Computed values

According to r²SCAN+rVV10, LiSb2S4 (space group Fd-3m) has a magnetization M of 0.00 Bohr magnetons per atom.